Q: What does r2SCAN+rVV10 give for Mg3CdTe4 (P-43m)?
A: The crystal density is 4.29 g/cm³, the formation energy with respect to competing phases is 2 meV atom⁻¹ and the atomisation energy per atom is 3.00 eV per atom.